Simulation summary

Sr2ZrTiO6 in Fm-3m was studied in DFT-LDA, where its energy of formation equals -3.63 eV per atom. NbWMo2Ge4Si4 in P1, triclinic was studied in GGA-PBE, where its volume equals 14.8 Å³ per atom. N substituting for C in ZnSiCS in R3m (1 in 7) was studied in GGA-PBE, where its substitution energy equals -1.95 eV. Within HSE03, an isolated sheet of GeAsSe is found to have a calculated widest gap near the Fermi level of 2.610 eV and a calculated gap between filled and empty levels of 2.610 eV. Within r²SCAN+rVV10, an isolated sheet of Zr3S4Se2 in C2/m, monoclinic (2 monolayers) (remark: doubtful) is found to have a mean electron mass of 0.48 electron masses. Within r²SCAN, Ge3SnSi2N8 in Pm, monoclinic is found to have an energy of formation of -0.39 eV per atom. Within GGA-PBEsol, Br replacing Se (Br_{Se}) in CdZnSSe in P3m1, trigonal (1/9 substitution) is found to have a substitution energy of 0.58 eV. A (11-20)-oriented surface of LaCoO3 (lanthanum cobaltite) in R-3c, rhombohedral (5.4 Å thin film) was studied in r²SCAN, where its ionization potential equals 4.91 eV. Within SCAN, a neutral Ge vacancy (V_{Ge}) (site 5 of 7) in ordered Ge0.7Si0.3 in R3m, rhombohedral (cell size N_atoms = 40) is found to have a calculated gap between filled and empty levels of 0.000 eV. The (010) surface of ScInN2 in C2/m (6.5 Å film) was studied in GGA-PBEsol, where its calculated smallest direct gap equals 0.380 eV. Within GGA-PBEsol, the (001) surface of KNa2SbS4 in I-42m (7.8 Å film) is found to have a surface energy of 0.20 J/m². AlGa2PAs2 in Imm2, orthorhombic was studied in HSE06@PBE, where its calculated smallest direct gap equals 1.840 eV. A neutral Y-on-Cu antisite (Y_{Cu}) in intermetallic Y3ScCu4 in Im-3m, cubic (32-atom cell, chemical potentials of the pure elements) was studied in GGA-PBE, where its defect formation energy equals 2.13 eV. Within DFT-LDA, a neutral P vacancy (V_{P}) (site 3 of 4) in Ga3Al2P4As in Cm, monoclinic (cell size N_atoms = 30) (remark: doubtful: the moment doesn't fit the electron count, so bands are partly filled on this k-mesh) is found to have a net spin moment of the cell of 0.698 μB and a largest spin moment on one atom of 0.168 μB. Within DFT-LDA, a sheet of WSSe in R3m (2 layers) is found to have a mean electron mass of 0.61 electron masses. Pb2TiSnO6 (lead titanium tin oxide) in R3m, rhombohedral was studied in GGA-PBE, where its mean electronic relative permittivity equals 6.638. ZrSnTe4 in P-3m1 was studied in GGA-PBEsol, where its density of states within about 0.4 eV of the Fermi level equals 0.430 states/eV per atom. Within r²SCAN, ordered Ga0.2Al0.8As in Cm, monoclinic is found to have a volume of 22.8 Å³ per atom. SrCaNbTiO6 in Pmmm, orthorhombic was studied in SevenNet-l3i5 (machine-learned potential), where its volume equals 12.8 Å³ per atom. Within GGA-PBE, Pb replacing Ga (Pb_{Ga}) in 2H-gallium arsenide (1/24 substitution) (remark: doubtful: it includes the strain energy of another functional's geometry) is found to have a substitution energy of 1.42 eV. Within revPBE, a (11-20)-oriented surface of ZnZrO3 (zinc zirconate) in R3c, rhombohedral (10.6 Å thin film) is found to have an ionization potential of 6.36 eV. Within GGA-PBEsol, Fe replacing Ti (Fe_{Ti}) (site 1 of 2) in BaSrTi2O6 (BST50) in Cm, monoclinic (1/6 substitution) is found to have a net spin moment of the cell of 2 μB and a largest spin moment on one atom of 1.659 μB. Within PBE+D3(BJ), a (0 0 1)-oriented surface of Na2CdSnS4 (sodium cadmium tin sulfide) in I-42m, tetragonal (13.1 Å thin film) is found to have an ionization potential of 6.19 eV. As measured, bulk SnPbS2 (Pnma) has an optical gap of 1.05 eV. Within GGA-PBE, the (110) surface of SnPbS2 in P4/mmm (5.8 Å film) is found to have a calculated band gap of 1.39 eV.